Computed values

## tetragonal N2 Pa1 Sb1 Th1 (space group I4mm, tetragonal)
r²SCAN results
average Th Bader charge: 2.27 e
average Pa Bader charge: 2.34 e
average Sb Bader charge: -1.37 e
average N Bader charge: -1.62 e

## Hf3CN2 (space group P-3m1)
r²SCAN results
incompressibility: 266 GPa

## orthorhombic Ag1 O2 Y1 (space group Pnma, orthorhombic)
r2SCAN shifted to the HSE06 gap results
long-wavelength refractive index: 2.18
electronic dielectric constant: 4.74
n at 589 nm: 2.26
birefringence in the long-wavelength limit: 0.059
optical birefringence at 589 nm: 0.079
Abbe's number: 18

## triclinic Ca(BC₄N₄)₂·3H₂O (space group P-1, triclinic)
r2SCAN+rVV10 results
average Ca Bader charge: 1.68 e
average B Bader charge: 2.13 e
average C Bader charge: 0.59 e
average O Bader charge: -1.25 e
average N Bader charge: -1.34 e
average H Bader charge: 0.62 e

## rhombohedral Cr2 Ni15 Y2 (space group R-3m, rhombohedral)
r²SCAN results
mean Bader basin volume V_Bader of Y: 14.0 Å3
mean Bader basin volume V_Bader of Cr: 10.8 Å3
mean Bader basin volume V_Bader of Ni: 12.5 Å3

## monoclinic Cr2 I1 O4 P1 (space group P2₁/c, monoclinic)
r2SCAN+U results
stiffness matrix element C11: 173 GPa
stiffness matrix element C12: 56.5 GPa
stiffness matrix element C13: 50.5 GPa
stiffness matrix element C22: 134 GPa
stiffness matrix element C23: 42.0 GPa
stiffness matrix element C33: 229 GPa

## monoclinic C2 V3 (space group P2₁/m, monoclinic)
r²SCAN results
absorptive part of the interband relative permittivity at 3 eV: 13
absorptive part of the interband relative permittivity at 5 eV: 11

## rhombohedral Ag6 F12 Ge1 (space group R-3, rhombohedral)
r²SCAN results
ωp: 0.58 eV
r.m.s. Fermi speed: 0.68 ×10⁵ m/s
bulk resistivity × electron mean free path: 105 ×10⁻¹⁶ Ω m²
plasma frequency along the direction where it is lowest: 0.31 eV
largest principal plasma frequency: 0.68 eV
best-axis ρλ: 78.1 ×10⁻¹⁶ Ω m²

## tetragonal Ag2 Pd5 Sb1 (space group I4/mmm, tetragonal)
r²SCAN results
formation energy: -0.25 eV per atom

## orthorhombic Co2 Ga1 La1 (space group Pmma, orthorhombic)
r²SCAN results
maximum spin moment within an atomic sphere: 1.77 μ_B
stabilization energy of the best altermagnetic state over the best competing magnetic state: -128 meV per magnetic atom

## monoclinic O20 Sn1 Ti9 (space group C2/m, monoclinic)
r²SCAN results
stiffness matrix element C44: 62.7 GPa
stiffness matrix element C55: 127 GPa
stiffness matrix element C66: 107 GPa
stiffness matrix element C15: 44.1 GPa
stiffness matrix element C25: 33.7 GPa
stiffness matrix element C35: 28.6 GPa

## SrZn2As2 (space group I4/mmm)
r2SCAN with spin–orbit coupling results
spin splitting ΔEVB: 0.00 meV
linear-in-k valence-band spin-splitting parameter: 0.00 eV Å
magnitude of the conduction-band spin splitting: 0.00 meV
spin-splitting coefficient αCB: 0.00 eV Å

## ScCu3 (space group R-3m)
r²SCAN results
average Sc Bader charge: 1.56 e
average Cu Bader charge: -0.52 e

## Y3RhGa3 (space group C2/m)
r²SCAN results
ωp: 2.32 eV
r.m.s. Fermi speed: 3.16 ×10⁵ m/s
bulk resistivity × electron mean free path: 31.0 ×10⁻¹⁶ Ω m²
plasma frequency along the direction where it is lowest: 1.49 eV
largest principal plasma frequency: 3.06 eV
best-axis ρλ: 18.5 ×10⁻¹⁶ Ω m²

## tetragonal Ca1 La15 Y4 (space group P4/mmm, tetragonal)
r²SCAN results
total magnetic moment per atom: 0.00 μ_B/atom

## triclinic Er₂(C₂O₄)(HPO₃)₂·4H₂O (space group P-1, triclinic)
r²SCAN results
stiffness matrix element C24: 9.0 GPa
stiffness matrix element C25: 2.7 GPa
stiffness matrix element C26: -15.3 GPa
stiffness matrix element C34: 7.9 GPa
stiffness matrix element C35: 13.7 GPa
stiffness matrix element C36: -3.2 GPa